Fischer's salt (K3CoN6O12), neutral N vacancy (VN), 44-atom cell, μi = μi(pure element)
functional: r²SCAN+rVV10
E_form: 1.31 eV

triclinic Pb2Sn3HgTe6 (space group P-1, No. 2), neutral Te vacancy (VTe) (next to 2 Hg, 1 Pb and 3 Sn), 36-atom cell, μi = μi(pure element)
functional: PET-OMat-S (machine-learned potential)
E_form: 0.36 eV

trigonal MgScSe2 (space group P-3m1, No. 164), neutral Se interstitial (Se_i), 36-atom cell, μi = μi(pure element)
functional: PET-OMAD-S (machine-learned potential)
E_form: 1.76 eV

rhombohedral Y4RuIr2 (space group R-3m, No. 166), neutral Y vacancy (VY) (7-fold site), 28-atom cell, μi = μi(pure element)
functional: MACE-MPA-0 (machine-learned potential)
E_form: 3.61 eV

tetragonal Pt2Al (space group I4/mmm, No. 139), neutral Al vacancy (VAl), supercell size: 27 atoms, chemical potential limit: Al-rich
functional: PBEsol
remark: doubtful
E_form: 2.72 eV

trigonal Li2WF6 (space group P-31m, No. 162), neutral H in an interstitial position (H_i), 27-atom cell, μi = μi(pure element)
functional: r2SCAN
E_form: 2.20 eV

tetragonal CsMg2Zn2As3 (space group P-4m2, No. 115), neutral Cs interstitial (Cs_i), 32-atom cell, μi = μi(pure element)
functional: PET-OMat-S (machine-learned potential)
E_form: 4.83 eV

tetragonal PtIn6 (space group P4/mmm, No. 123), neutral Pt vacancy (VPt), supercell size: 28 atoms, chemical potential limit: Pt-rich
functional: OFR2
remark: doubtful: it includes the strain energy of another functional's geometry
E_form: 1.45 eV

trigonal V6Ge2P (space group P31m, No. 157), neutral Ge vacancy (Vac_Ge), 27-atom cell, μi = μi(pure element)
functional: PBEsol
E_form: 2.79 eV

Pb4Sn2Se3Te3 (space group P1), neutral Pb vacancy (site 4 of 4), 24-atom cell, from the pure elements
functional: HSE06
remark: doubtful: it includes the strain energy of another functional's geometry
E_form: 1.55 eV

tetragonal CaTi2Ir3 (space group P4/mmm, No. 123), neutral Ir interstitial (Ir_i), 54-atom cell, μi = μi(pure element)
functional: r2SCAN
E_form: 3.35 eV

rhombohedral Zr2Ti2VN5 (space group R-3m, No. 166), neutral vanadium vacancy (Vac_V), 40-atom cell, μi = μi(pure element)
functional: r2SCAN
remark: doubtful
E_form: 1.75 eV

Ag2In (space group P-6m2), neutral Ag vacancy (site 3 of 4), 48-atom cell, Ag-rich
functional: PBEsol
E_form: 1.10 eV

monoclinic KAsS3 (space group P2_1, No. 4), neutral K vacancy (VK), 30-atom cell, μi = μi(pure element)
functional: LDA
remark: doubtful: it includes the strain energy of another functional's geometry
E_form: 3.67 eV

orthorhombic In5N2PAs2 (space group Imm2, No. 44), neutral In vacancy (VIn) (next to 3 N), 30-atom cell, μi = μi(pure element)
functional: r2SCAN
E_form: 4.45 eV

rhombohedral MgLa2VO6 (space group R-3, No. 148), neutral Mg-on-La antisite (Mg_La), 30-atom cell, μi = μi(pure element)
functional: r2SCAN
E_form: 3.87 eV